compound & space group & case & method & volume per atom [Å³ per atom] \\
\hline
Zn4MgSeTe4 & No. 160 & - & r²SCAN & 28.3 \\
SnSi4Ge2C & No. 6 & (001) biaxial strain, ε = +1% & PBEsol & 19.6 \\